Compound  Case  Theory  Remark  Result
amorphous HfSiO4  reaction Hf-O + CH3OH → Hf-OCH3 + H-O of one molecule with one Hf-O bond, at one 2 Å bond picked for a low transition state, with the attacked Hf bonded to 6 O, and the leaving O to 1 Si and 1 Hf at an angle of 164° to the bond, at the transition state  r²SCAN+rVV10  a learned potential made the glass; other bonds change too  imaginary normal-mode frequency with the remainder of the glass matrix immobilized 157 cm⁻¹; separation between the Hf under attack and the departing O 2.24 Å; distance between the attacked Hf and the O of the molecule 2.29 Å; r(O_mol···H_transferred) 1.13 Å; interatomic distance between the departing O and the migrating H 1.30 Å
La2O3 (amorphous)  reaction La-O + H2 → La-H + H-O of one molecule with one La-O bond, at one 2.44 Å bond picked for a low transition state, with the attacked La bonded to 6 O, and the leaving O to 4 La at angles of 90°, 119° and 137° to the bond, at the transition state  r²SCAN+rVV10  a learned potential made the glass; the attacked bond doesn't fully break  imaginary normal-mode frequency with the remainder of the glass matrix immobilized 332 cm⁻¹; separation between the La under attack and the departing O 2.54 Å; distance of the molecule's attacking hydrogen atom from the attacked lanthanum atom 2.67 Å; H···H distance (attacking atom of the molecule to transferred atom) 0.89 Å; interatomic distance between the departing O and the migrating H 1.44 Å